First-principles data

formula	symmetry	system	theory	remark	result
cubic gallium monophosphide	-	(Cd_Ga + V_Ga) complex, lowest-energy configuration for each charge state	HSE	the pair may not be bound; an unsure charge correction; not checked against measurements	pressure coefficient of ε(-3/-4) − E_V 14 meV/GPa; pressure coefficient of the depth of the (-3/-4) charge transition level below the conduction band edge -34 meV/GPa
alpha-quartz silicon(IV) oxide	P3_221	(Zr_Si + O_i) complex, lowest-energy configuration for each charge state	DD-r²SCAN	depends on the cell's size; not checked against measurements	pressure coefficient of ε(-1/-2) − E_V 48 meV/GPa; pressure coefficient of the depth of the (-1/-2) charge transition level below the conduction band edge 81 meV/GPa